{"formula": "rearranged form of fluorinated β-Ga2O3(010), with terminal F and bridging F", "case": "recoil ejection of GaF from the surface, outward-normal kick to the whole GaF group incl. shared ligands, 2 Ga-O, 3 Ga-F and 1 F-Ga bonds to the surface, Ga 1.57 Å below the highest atom, 1.37 nm² cell, 0 K", "xc": "r2SCAN", "mean Bader charge of the F bonded to it (before the kick) [e]": -0.74, "mean Bader charge of the Ga bonded to it (before the kick) [e]": 2.04, "mean Bader charge of the O bonded to it (before the kick) [e]": -1.31}